Computed values

crystal; symmetry; case; method; remark; energy above the most favorable binding site at the step [eV]
iridium; Fm-3m; atomic C_ads on the (111) face, vicinal (332) face without reconstruction, 12.5 Å terraces separated by close-packed B ledges (triangular microfacets), one carbon atom per 8.1 Å of ledge, C occupying an hcp hollow at the ledge and bonding to 1 ledge and 2 terrace Ir; DFT (PBEsol); "not checked against measurements; on a coarse k-mesh; may be a saddle"; 0.33
elemental ruthenium; P6_3/mmc; atomic B_ads on the (0001) face, unreconstructed, with the A step (close-packed, with a square microfacet), on the vicinal (01-19) surface with terraces 10.5 Å wide on average, between A and B steps in turn, one B per 8.1 Å of step, with B at the step, in an fcc hollow, bonded to 1 Ru of the step's foot and 2 Ru of the terrace; DFT (PBEsol); "not checked against measurements; on a coarse k-mesh; may be a saddle"; 1.31